formula; symmetry; case; functional; remark; result
BaKSb; #194; (10-10)-oriented surface, 10.3 Å slab; AM05; -; work function 2.6 eV
PbGe2Br6; -; neutral Br vacancy (next to 3 Ge) in a sheet, 27-atom cell; HISS; doubtful; net spin magnetization integrated over the cell 1 Bohr magnetons
Mg2FeGa3; P63/mmc; (10-10) surface, 9.0 Å film; r²SCAN; doubtful; work function 3.8 eV
NiPd5; #123; (1 0 1)-oriented surface, 10.6 Å slab; LDA; -; net spin moment 0.4 Bohr magnetons per atom
Ni4PtFeMn2; #65; -; LDA; doubtful: it includes the strain energy of another functional's geometry; energy of mixing ΔE_mix (reference states: Mn3PtNi4 and Fe3PtNi4, both in space group Cmmm) 25.65 meV per atom
ZnCu2GeTe4; #121; Ni substituting for Ge (Ni_Ge), 1-in-4 replacement; r²SCAN; -; "cell length a 6.020 Å; length of lattice vector c 11.78 Å; mean dopant–neighbour distance over the 4 closest atoms 2.468 Å; relative change in volume per atom -1.995 %"
PdMoHf2; #225; (1 1 0)-oriented surface, 6.9 Å slab; GGA-PBEsol; -; surface energy γ 2.3 J/m2
Sn9Y2Mg; #123; Hf substituting for Y (Hf_Y), 1-in-4 replacement; SevenNet-l3i5 (machine-learned potential); -; substitution energy 1.7 eV
MnCaSrSe3; #63; Fe substituting for Mn (Fe_Mn), 1-in-6 replacement; r²SCAN; not the ground state; "net spin magnetization integrated over the cell 29 Bohr magnetons; largest single-site spin moment (m_max) 4.328 Bohr magnetons"
PdRb2H2; #139; -; GGA-PBEsol; -; formation energy -0.2 eV per atom
gamma-Ni2SiO4; -; Be substituting for Ni (Be_Ni), 25% Be-doped; r²SCAN+rVV10; -; "net spin magnetization integrated over the cell 6 Bohr magnetons; largest single-site spin moment (m_max) 1.675 Bohr magnetons"
MgLiH3; #148; (11-20)-oriented surface, 7.4 Å slab; vdW-DF-cx; -; valence band maximum below the vacuum level 5.3 eV